Simulation summary

monoclinic CdClI [P2$_{1}$/m] (+3.6% [001] uniaxial strain) was studied in HSE06+D3, where its mean electron mass equals 0.32 electron masses.